DFT results

## ordered Hg0.25Zn0.75Te (space group No. 8)
r²SCAN+D3(BJ) results
hole mass (harmonic mean over directions): 0.193 m_e

## Sr3As2P (space group No. 189)
BEEF-vdW results
remark: doubtful: the gap is so narrow that the bands may be inverted
hole mass (harmonic mean over directions): 0.589 m_e

## Cs4Pb2Cl4IBr3 (space group Amm2)
optB88-vdW results
hole mass (harmonic mean over directions): 0.405 m_e
energy of mixing from Cs2PbCl2Br2 and Cs2PbCl2I2 in the I4/mmm structure: 2.649 meV/atom

## Cs2IBr3F2 (space group No. 107)
DFT-PBEsol results
remark: doubtful
hole mass (harmonic mean over directions): 1.748 m_e

## CsKMg2SbAs (space group Imm2)
AM05 results
hole mass (harmonic mean over directions): 0.538 m_e

## SnRhZrLi (space group No. 216)
DFT (LDA) results
hole mass (harmonic mean over directions): 0.952 m_e

## HfLa2CaO6 (space group No. 14)
BEEF-vdW results
remark: doubtful
hole mass (harmonic mean over directions): 2.434 m_e

## ordered Li2Te0.75S0.25 (space group No. 221)
DFT-r2SCAN results
hole mass (harmonic mean over directions): 0.526 m_e

## YHOSe (space group No. 11)
mBEEF results
remark: doubtful
hole mass (harmonic mean over directions): 0.889 m_e

## CsPdBr3 (space group C2/m)
DFT-r2SCAN results
hole mass (harmonic mean over directions): 2.168 m_e

## BiLi3O4 (space group No. 217)
DFT-HSE06 results
hole mass (harmonic mean over directions): 2.110 m_e

## LaFCl2 (space group No. 63)
rVV10 results
hole mass (harmonic mean over directions): 1.057 m_e